Hf<sub>3</sub>N in P6<sub>3</sub>22 by vdW-DF-C09 => lowest optical phonon at the zone centre (negative if imaginary) 83.67 cm⁻¹
K<sub>3</sub>BiSe<sub>4</sub> in Cmmm by DFT (PBEsol) => lowest optical phonon at the zone centre (negative if imaginary) 27.18 cm⁻¹